Calculated properties

Within r2SCAN ΔSCF on r2SCAN+rVV10 geometries, a Mo atom (in C12H31MoN4, which has no bond to the surface; bonded to 4 N) of reacted Mo(NtBu)2(NMe2)2 (turned into C12H31MoN4 (with H from the slab, with no bond to the surface)) on Ru(0001) fully covered with fcc-site H (coverage 0.63 × 10¹⁴ cm⁻²) (remark: not checked against measurements; other products may be lower; less sure for a transition metal in a compound) is found to have an initial-state part of the Mo 3d5/2 shift (relative to Mo bonded to 4 N in gaseous Mo(NtBu)2(NMe2)2, after adding the adsorbate-free surface's work function) of 2.36 eV.
Ni on Si's site in 3C-SiC (space group F-43m) (3C polytype, charge 0, spin 1, about Cs symmetry, nucleus: Si with 4 C at 1.88 to 1.90 Å, 3.09 Å from the atom with the most spin) was studied in PBEsol on HSE06 geometries (remark: the isotropic part lacks core polarization), where its isotropic HFCC of ²⁹Si equals -3.75 MHz and its anisotropic part b of the silicon-29 hyperfine interaction (where A∥ = a + 2b) equals 0.27 MHz.
the reaction Hf(NH2)Cp2Cl* → HfCp2Cl* + NH2* on Hf/N-terminated HfN(100) was studied in harmonic transition-state theory on optB88-vdW//rev-vdW-DF2 (remark: the same calculation in rev-vdW-DF2 missed its lab check on barriers), where its log10 k_fwd (s⁻¹) at 200 °C equals 4.6, its log10 k_fwd (s⁻¹) at 300 °C equals 6.0, its log10 k_fwd (s⁻¹) at 400 °C equals 7.0 and its log10 kb (s⁻¹ per site, unit coverages) at 300 °C equals 9.6.
Within optB88-vdW//rev-vdW-DF2, CH2CF2 adsorbed on Rh(100) (remark: the same calculation in rev-vdW-DF2 missed its lab check on binding energies) is found to have a Gibbs adsorption energy within the harmonic approximation at 200 °C and 10 Pa of -0.17 eV, a Gibbs adsorption energy within the harmonic approximation at 300 °C and 10 Pa of 0.08 eV and a Gibbs adsorption energy within the harmonic approximation at 400 °C and 10 Pa of 0.33 eV.
the gas-phase protolysis TaH(NH2)2Cp2 + NH3 → Ta(NH2)3Cp2 + H2 was studied in transition-state theory with Eckart tunneling on PBE0-D3(BJ)//ωB97X-D3(BJ) (remark: the same calculation in ωB97M-V missed its lab check on rates), where its decadic logarithm of the reaction rate constant in cm³ per molecule per second at 100 °C in the high-pressure limit equals -25.6, its decadic logarithm of the reaction rate constant in cm³ per molecule per second at 200 °C in the high-pressure limit equals -23.0, its decadic logarithm of the reaction rate constant in cm³ per molecule per second at 300 °C in the high-pressure limit equals -21.3 and its decadic logarithm of the reaction rate constant in cm³ per molecule per second at 400 °C in the high-pressure limit equals -20.1.
One HF molecule in amorphous Si40O70 cell representing SiOₓ at x = 1.75 (at the top of the barrier in one periodic cell's bottleneck, closest contact 2.05 Å between H of the gas and O of the glass, opening centred 2.72 Å from the nearest atom of the undisturbed structure) was studied in r2SCAN+rVV10 (remark: the glass is a bond-switching model), where its net molecular charge (Bader) equals -0.02 e, its bond length r of the molecule equals 0.935 Å, its maximum host-atom displacement equals 0.10 Å and its strain energy E_strain of the host glass equals 0.04 eV.
the fourth transition state in the aqueous cleavage of the Si-O bond of SiF3-OHf(OH)3 (a cluster model of a silicate of Hf) by HF with H3O⁺ (3 further explicit waters, etchant at 1 mol/L, its parts already together, associative path; at this point: Si-O breaks and H transfer) was studied in ωB97M-V/SMD//B3LYP-D4, where its Si-O WBO (bond to leaving group) equals 0.10, its IAO charge on the central Si atom equals 2.03 e and its IAO charge q(O) of the leaving atom equals -0.80 e.
An O atom (of a hydroxyl; neighbours Ga at 1.90 Å (which has 4 O), Ga at 1.94 Å (4 O); H at 0.979 Å; 0.98 Å from the defect) at interstitial H (charge +1; as a hydroxyl; nearest metals Ga at 2.4 Å, Ga at 2.4 Å, Ga at 3.0 Å, Ga at 3.1 Å and In at 3.4 Å) in amorphous In-Ga oxide (In:Ga = 1:2) was studied in HSE06 on r2SCAN geometries (remark: such values missed their lab check; a learned potential made the glass), where its electric quadrupole coupling constant C_Q of the O-17 nucleus equals 8.44 MHz and its quadrupole asymmetry parameter η equals 0.45.
substitutional H at the Si site 3.4 Å below the Si/Ti-terminated TiSi(210) surface (axes b < c < a, H sits at the side of the vacancy, whose formation is included) was studied in rev-vdW-DF2, where its H z-coordinate relative to the top atoms of the clean slab (positive towards vacuum) equals -2.87 Å, its off-site displacement of H equals 1.01 Å, its shortest d(H–Ti) equals 1.87 Å, its Bader charge on H equals -0.62 e and its maximum host-atom displacement Δr_max equals 0.28 Å.
an NbOI2-type monolayer of ZrOI2 (relaxed from a polar start) was studied in DFT-LDA (remark: the same calculation in r2SCAN+rVV10 missed its lab check; it has no polar well), where its ferroelectric displacement of the metal cations along the M–O chain axis equals 0.000 Å.
Within HISS, oxygen vacancy with incorporated fluorine near the interface between amorphous HfO2 and the amorphous SiO2 beneath it (5.5 Å deep in a-HfO2, measured from interface 1) (remark: one site in one model; shallow levels aren't counted) is found to have a stable charge state q for any EF in the a-HfO2 gap of 1 e.
Within r2SCAN+rVV10, a TiO2/SiO2 superlattice (anatase structure, (001) orientation) (I-4m2 symmetry, alternating blocks of 5 and 1 cation planes, mechanically free) (remark: not checked against measurements; functionals give different space groups) is found to have a CN_eff(Si) of 5.7, a largest silicon shift from the ideal position of 0.00 Å and a largest oxygen shift from the ideal position of 0.26 Å.
Within PBEsol ΔSCF on r2SCAN+rVV10 geometries, an N atom (bonded to 2 C and Ta; one of 4 alike) of intact adsorbed Ta(NMe2)5 on Si(100)-(2×1), with one F on each dimer atom (coverage 0.85 per nm²) (remark: its lab check passed, but had no case like this; at best metastable, as a reacted form is lower) is found to have a N 1s binding energy (referenced to the vacuum level of the adsorbate-free surface, calibrated to one measured line) of 403.94 eV.
Within DFT (PBEsol), the band of the N-H stretch of weakly hydrogen-bonded NH bonded to three Ti (4 modes per cell) at the reacting site after the step N-H* + MoO2Cl2 → N-MoO2Cl* + HCl on NH-terminated TiN(111), with NH occupying all the next-layer N sites (0.9 nm² per periodic cell) (remark: an idealized termination; the product may have lower forms) is found to have an average interatomic distance in the bonds that stretch of 1.028 Å.
Within HSE06 hybrid DFT, Li on Al's site next to S on N's site in wurtzite AlN (space group P63mc) (in its lowest form at each charge) (remark: not checked against measurements) is found to have a trace of the relaxation volume tensor for q = +1, EF at the VBM of 13.2 Å³, a relaxation volume in charge state +1 with the Fermi level at the conduction band minimum of 20.2 Å³, a linear strain dependence of the formation energy under in-plane biaxial tension on (001), defect charge +1, Fermi level pinned at the valence band edge of -225 meV/%, a rate of change of the formation energy with uniaxial-stress tensile strain along [100], q = +1, Fermi energy at the valence band edge, lowest value over orientations of -85 meV/% and a max ∂E_form/∂ε for [100] uniaxial stress, tension positive, maximum taken over orientations, charge state q = +1, εF = VBM of -70 meV/%.
Within DFT (PBEsol), the open step along [11-2] on the (111) surface of nickel disilicide (structure fluorite, unreconstructed, terrace termination whole Si-Ni-Si layer, step height one layer, vicinal plane (375), terrace width 9.5 Å, edge termination second in energy ranking in PBEsol at midway chemical potentials, minimum-coordination atom Si (5 neighbours), stoichiometric, mean over Si sites with 7 neighbours inside 2.80 Å) is found to have a displacement u⊥ from the bulk lattice site (normal to the vicinal plane, positive outwards) of -0.01 Å and a mean bond strain with respect to the bulk crystal of -0.8 %.
an added nitrogen atom in amorphous Ru72B28 (mean of the model structures) was studied in r2SCAN meta-GGA (remark: not checked against measurements; an unconverged hop may be higher; a learned potential made the glass), where its ZPE contribution to the permeation activation energy, referenced to N2 molecules in the gas phase equals 0.00 eV.
the dissociation of Si3H8* into SiH3SiHSiH3* and H* on the Si-terminated C54 TiSi2(111) surface precovered with 5.9 I atoms/nm² (slab cell with a surface area of 1.36 nm²) was studied in harmonic transition-state theory on rev-vdW-DF2 (remark: this method missed its lab check on clean surfaces' barriers; the layer has a lower arrangement that the search missed), where its log10 of the reactive sticking probability at 300 °C, assuming no blocking by the layer equals -10.8.
Vanadium substituting for Ga in alpha-gallium oxide (space group R-3c, rhombohedral) was studied in DD-RSH-CAM (remark: this method missed its lab check on levels), where its ZPL energy for hole capture by the 0 charge state equals 2.95 eV, its dFC (hole capture, initial charge state 0) equals 1.24 eV, its average phonon energy ⟨ħω⟩ for hole trapping at a defect of charge 0 equals 73 meV, its HR factor S, lower limit (h⁺ capture, charge state 0) equals 16.9, its ΔEb (classical, nonradiative hole capture, q = 0) equals 0.58 eV and its emission peak energy for radiative hole capture in charge state 0 equals 1.70 eV.
Within G0W0@ωB97X-D3(BJ)//ωB97X-D3(BJ), gaseous Sb(SH)3 (name: tris(sulfanyl)antimony) (remark: not checked against measurements) is found to have an EB of occupied level 8 (numbered from the HOMO, degenerate levels grouped) of 17.4 eV, an EB of occupied level 9 (numbered from the HOMO, degenerate levels grouped) of 22.3 eV and an EB of occupied level 10 (numbered from the HOMO, degenerate levels grouped) of 23.5 eV.
Within r2SCAN ΔSCF on r2SCAN+rVV10 geometries, a C atom (in C4H10AlO4; bonded to 2 O and 2 C) of the adsorbed product of the step O-AlMe(OiPr)* + O3 → O-AlMe(OCMe2-OOOH)* (earlier: AlMe2(OiPr) monomer binds at O-H and loses Me as CH4) on surface-hydroxylated (0001) α-Al2O3 (areal density of bridging OH = 15.3 nm⁻²) (coverage 0.73 × 10¹⁴ cm⁻²) (remark: not checked against measurements; the product may have lower forms) is found to have a C 1s CLS (zero at C attached to H, O and 2 C in gas-phase Me2AlOiPr) of 0.01 eV, an initial-state part of the C 1s shift (relative to C bonded to H, O and 2 C in gaseous AlMe2(OiPr)) of 0.95 eV and a final-state relaxation contribution to the C 1s core-level shift, referenced to C bonded to H, O and 2 C in the free AlMe2(OiPr) molecule of -0.94 eV.
Ru diffusion via vacancies in Al3Ni2 (space group P-3m1, trigonal) (occupying the Ni lattice site, associated with a missing Ni atom) was studied in PBEsol on r2SCAN geometries (remark: not checked against measurements; the whole cell distorts, so it may depend on the cell's size; activation energies built on it missed their lab check), where its migration energy in the (001) plane equals 2.62 eV, its upper bound on the barrier to 3D long-range migration, Em equals 2.67 eV and its peak energy of the highest impurity–vacancy exchange step, measured from the most strongly bound impurity–vacancy pair equals 2.62 eV.
An O atom (bonded to 1 Ga and 3 Zn at 1.89 to 2.33 Å) in amorphous Ga-Zn oxide (Ga:Zn = 2:1) (defect-free, quenched sample 7) was studied in r2SCAN with semicore states (remark: such values missed their lab check; a learned potential made the glass), where its electric quadrupole coupling constant C_Q of the O-17 nucleus equals 3.68 MHz.
a near-interface interstitial H atom in the pseudomorphic In0.5Ga0.5As-on-InP(001) stack (7.0 Å from interface 1 on the InP side, binds 1 P when charged +1 and 1 In when charged -1) was studied in r2SCAN meta-GGA (remark: one site in one model; one charge is only metastable; its depth differs with its charge; the same calculation in HSE06 missed its lab check), where its +1/0 trap level above the In0.5Ga0.5As valence band edge equals 0.88 eV, its +1/-1 trap level above the In0.5Ga0.5As valence band edge equals 0.59 eV and its 0/-1 trap level above the In0.5Ga0.5As valence band edge equals 0.30 eV.